Calculated properties

DFT (r2SCAN) run on YMgAlS4 [Imma] finished: hole mass (along b) = 1.3 m_e, hole mass (along c) = 1.3 m_e, hole mass (along a) = 1.3 m_e
DFT (r2SCAN) run on PdIr₂Y₄ [#166] finished: nearest neighbours (Y–Ir) = 2.92 Å, nearest neighbours (Y–Pd) = 2.98 Å
r2SCAN+rVV10 run on diindium pentatelluride(I) [#9] finished: electron mass within layers = 0.30 m_e, electron density of states mass = 0.69 m_e, effective density of conduction states at 300 K = 1.4e+19 per cm³, distance to the next conduction band = 0.00 eV, hole mass = 0.48 m_e, hole mass within layers = 0.49 m_e
DFT (r2SCAN) run on Sn₄PtPd₅ [#71] finished: absorption of a small sphere in water (400 to 700 nm) = 18 μm²/μm³, absorption of a small sphere in water (700 to 1350 nm) = 6.2 μm²/μm³
r2SCAN+U run on bixbyite-type dinickel trioxide finished: net moment = 0.40 μB per atom
DFT (r2SCAN) run on SrInSn2 [P4/mmm] finished: electrons per atom (filled shells, Sn 5p) = 2.9, band centre from the Fermi level (filled shells, Sn 5p) = -2.43 eV
DFT (r2SCAN) run on Ba₂SrB₂O₆ [#12] finished: electron density of states mass = 0.69 m_e, effective density of conduction states at 300 K = 1.4e+19 per cm³, distance to the next conduction band = 1.06 eV, hole mass = 2.9 m_e, hole density of states mass = 5.4 m_e, effective density of valence states at 300 K = 3.2e+20 per cm³
DFT (r2SCAN) run on IrY₂Si₂ [#12] finished: volume = 19.6 Å³ per atom
DFT (r2SCAN) run on Cu12Ga3Ge [P4/mmm] finished: reflectance (450 nm) = 58 %, reflectance (550 nm) = 73 %, reflectance (633 nm) = 76 %, reflectance (650 nm) = 77 %
DFT (r2SCAN) run on CaGeO3 [C2/c] finished: mean electron mass = 0.46 electron masses
DFT (r2SCAN) run on BaSr2PbO5 [Immm] finished: electrons per atom (filled shells, O 2p) = 5.2, band centre from the valence band top (filled shells, O 2p) = -1.41 eV
DFT (r2SCAN) run on Mg4RhPtSn2 [P-6m2] finished: interband ε2 (3 eV) = 12, interband ε2 (5 eV) = 7.4
DFT (r2SCAN) run on Al₁₃Zn₁₆ [#217] finished: mean Bader charge (Zn) = -0.32 e, mean Bader charge (Al) = 0.40 e
DFT (r2SCAN) run on Rh₄ZrCa₂As₃ [#115] finished: quadrupole coupling size (Zr) = 15.5 MHz, highest NQR line (Zr) = 4.64 MHz
DFT (r2SCAN) run on Ba₂Cs₂TeO₆ [#12] finished: energy of formation = -2.02 eV per atom
DFT (r2SCAN) run on InPd₂RuSc₄ [#166] finished: elastic constant (C11) = 163 GPa, elastic constant (C12) = 95.2 GPa, elastic constant (C13) = 75.1 GPa, elastic constant (C33) = 166 GPa, elastic constant (C44) = 38.9 GPa, elastic constant (C14) = -9.0 GPa
r2SCAN+rVV10 run on ZnEuCsTe₃ [#63] finished: field gradient Vzz (Cs) = 3.14 ×10²¹ V/m², field gradient's asymmetry (Cs) = 0.54, quadrupole coupling size (Cs) = 0.260 MHz, highest NQR line (Cs) = 0.054 MHz, field gradient Vzz (Zn) = -2.77 ×10²¹ V/m², field gradient's asymmetry (Zn) = 0.36
DFT (r2SCAN) run on Ni₅HoGe₃ [#62] finished: volume = 13.6 Å³ per atom
DFT (r2SCAN) run on Y2RuInC [P4/mmm] finished: field gradient Vzz (Y) = -13.4 ×10²¹ V/m², field gradient's asymmetry (Y) = 0.71, field gradient Vzz (Ru) = -20.9 ×10²¹ V/m², field gradient's asymmetry (Ru) = 0.00, quadrupole coupling size (Ru) = 233 MHz, highest NQR line (Ru) = 69.9 MHz
r2SCAN+rVV10 run on MnCuTe₄ [#14] finished: magnetisation = 0.32 T, spin polarisation at Fermi level = 75 %
r2SCAN+rVV10 run on RhY₄Se₂ [#63] finished: theoretical band gap = 0.00 eV
DFT (r2SCAN) run on FeHf₂P [#11] (remark: metallic, and in good metals electrons carry most of the heat) finished: bulk over shear modulus = 1.70, longitudinal sound speed = 4.98 km/s, transverse sound speed = 2.86 km/s, mean sound speed = 3.17 km/s, Debye temperature = 371 K, minimum lattice thermal conductivity = 0.92 W/(m K)
DFT (r2SCAN) run on Fe₁₂CrGe₃ [#221] finished: reflectance (450 nm) = 53 %, reflectance (550 nm) = 65 %, reflectance (633 nm) = 68 %, reflectance (650 nm) = 67 %
DFT (r2SCAN) run on Ni₂La₃Si₂ [#71] finished: elastic constant (C44) = 12.3 GPa, elastic constant (C55) = 19.0 GPa, elastic constant (C66) = 38.4 GPa